Simulation summary

Calculations on initially bare β-Si3N4(10-10), after replacing 2.3 N per nm² by 3 Br each (1.32 nm² cell) with r2SCAN+rVV10 (remark: a rebuilt layer, which a real surface needn't reach) yield a N_broken (back bonds, per cell) of 6.